[rVV10] tetragonal dimanganese boride: E_form = -0.40 eV/atom [experiment: formation enthalpy = -91.6 kJ/mol (tetragonal, 298 K)]
[optB88-vdW] chalcopyrite CuGaS2 (space group I-42d): E_form = -0.64 eV/atom